DFT results

HSE06 with spin–orbit coupling predicts that mobile electrons in orthorhombic BeGeN2 (space group Pna2_1, No. 33) has a maximum power factor per unit relaxation time (PF/τ) at room temperature of 2.5 ×10¹⁰ W/(m K² s), a maximum power factor per unit relaxation time (PF/τ) at 600 K of 7.3 ×10¹⁰ W/(m K² s) and a maximum power factor per unit relaxation time (PF/τ) at 900 K of 22 ×10¹⁰ W/(m K² s).